Calculated properties

| crystal | symmetry | system | method | remark | density of states within about 0.4 eV of the Fermi level [states/eV per atom] |
|---|---|---|---|---|---|
| Ti2CN | P4/mmm | neutral Ti vacancy (next to 4 C and 2 N), 32-atom cell | DFT (LDA) | - | 0.288 |
| TaMo3S8 | P-6m2 | N substituting for S (site 4 of 4), 4.17% N | GFN1-xTB (tight binding) | doubtful: it relaxed to a cell whose proportions differ from the given one's by over 8% | 0.189 |
| D022 vanadium trialuminide | - | - | LAK | - | 0.196 |
| Ag<sub>2</sub>Sr | Imma, #74 | La<sub>Sr</sub>, 25% La substitution | PBEsol+D3(BJ) | - | 0.510 |